DFT results

Within a mean-field microkinetic model on optB88-vdW//rev-vdW-DF2 (worse than guessing on published processes), plasma-free ALD of Rh metal on Rh(111) with [RhCl(CO)₂]2 and O₃ (doses: 10 Pa for 2 s then 100 Pa for 10 s, with 5 s purges) (remark: this model missed its lab check; the model has no sink for the precursor's carbon, so any that stays limits growth; no growth of Rh, with solid RhO2 favoured; that may be false, as this functional puts deposition too far uphill) is found to have a net GPC (Rh, 100 °C) of 0.00 atoms/nm².